Simulation summary

Calculations on Ta4Nb2C2N (space group P1) with DFT (PBE) (remark: doubtful: it includes the strain energy of another functional's geometry) yield a ΔEf of -0.8 eV per atom.
With DFT (PBEsol), we obtain for Suzuki phase Cl8MnNa6 a ΔEf of -1.7 eV per atom.
Calculations on Tl3Zn (space group Imm2) with DFT-LDA (remark: doubtful: it includes the strain energy of another functional's geometry) yield a ΔEf of 0.2 eV per atom.
With DFT (PBEsol), we obtain for Mo2N6NbZr3 (space group #8) a ΔEf of -1.2 eV per atom.
Calculations on InNi2Sb (space group #31) with AM05 (remark: doubtful: it includes the strain energy of another functional's geometry) yield a ΔEf of -0.1 eV per atom.
As measured, PbSe (Fm-3m) has a formation enthalpy of -98.5 kJ/mol, or -0.51044 eV/atom (298.15 K). With DFT (PBE), we obtain for rock salt lead selenide (space group #225) a ΔEf of -0.6 eV per atom.
Calculations on As2Ga3InPSb (space group #25) with DFT (PBEsol) yield a ΔEf of -0.2 eV per atom.
Calculations on Bi2Br3GaLa (space group #123) with DFT (PBEsol) yield a ΔEf of -0.7 eV per atom.
In experiments on K3Sb (P63/mmc), the formation enthalpy is -188 kJ/mol (hexagonal DO18, 298 K). With DFT (r2SCAN), we obtain for hexagonal potassium antimonide a ΔEf of -0.6 eV per atom.
In the lab, BP (phase not stated) shows a formation enthalpy of -27.6 kcal/mol, or -0.598 eV/atom (298 K, crystalline, fluorine bomb calorimetry). Calculations on wurtzite boron phosphide (space group #186) with DFT-LDA (remark: doubtful: it includes the strain energy of another functional's geometry) yield a ΔEf of -0.4 eV per atom.
Calculations on C54 titanium digermanide with DFT-LDA (remark: doubtful: it includes the strain energy of another functional's geometry) yield a ΔEf of -0.5 eV per atom.
With PET-OMat-S (machine-learned potential), we obtain for a 2D form of MgSiTe3 (space group #160) (1 ML) (remark: doubtful: it includes the strain energy of another functional's geometry) a ΔEf of -0.2 eV per atom.
Calculations on ZnCuF4 (space group I4/mcm) with DFT (PBE) yield a ΔEf of -1.8 eV per atom.
Calculations on TaVO5 (space group P21/m) with DFT (r2SCAN) (remark: doubtful: it includes the strain energy of another functional's geometry) yield a ΔEf of -2.7 eV per atom.
Calculations on a sheet of Bi2Sb2SeTe5 (space group Cm) (1 layer) with SevenNet-l3i5 (machine-learned potential) (remark: doubtful: it includes the strain energy of another functional's geometry) yield a ΔEf of -0.2 eV per atom.
With MACE-MPA-0 (machine-learned potential), we obtain for W3Mo (space group R-3m) a ΔEf of 0.0 eV per atom.
With PET-OMat-S+D3(BJ) (machine-learned potential), we obtain for SSb6Te8 (space group #12) a ΔEf of -0.1 eV per atom.
In experiments on CdSe (P63mc), the formation enthalpy is -143.1 kJ/mol (α, 298.15 K, selected value from second and third law evaluations, vapour pressure and EMF). With PBEsol+D3(BJ), we obtain for wurtzite CdSe (space group P63mc) (remark: doubtful: it includes the strain energy of another functional's geometry) a ΔEf of -0.5 eV per atom.
Calculations on a 2D form of Br4Cl4Ta3 with DFT (PBEsol) yield a ΔEf of -1.1 eV per atom.
With DFT (r2SCAN), we obtain for GeSiO4 (space group P21/c) (remark: doubtful: it includes the strain energy of another functional's geometry) a ΔEf of -2.4 eV per atom.
With MACE-MPA-0 (machine-learned potential), we obtain for a 2D form of As2CrI2Mo (remark: doubtful: the cells may differ in a second way, such as a distortion that only some of them made, so their differences needn't come from the stated change) a ΔEf of 0.0 eV per atom.
Calculations on Ag3CuLi4S4 (space group #121) with DFT (r2SCAN) yield a ΔEf of -0.8 eV per atom.
With DFT (r2SCAN), we obtain for GeNi2Pt4Si5 (space group #6) (remark: doubtful: it includes the strain energy of another functional's geometry) a ΔEf of -0.5 eV per atom.
Calculations on Al3Zn2 (space group #71) with PET-MAD-S 1.6 (machine-learned potential) yield a ΔEf of 0.0 eV per atom.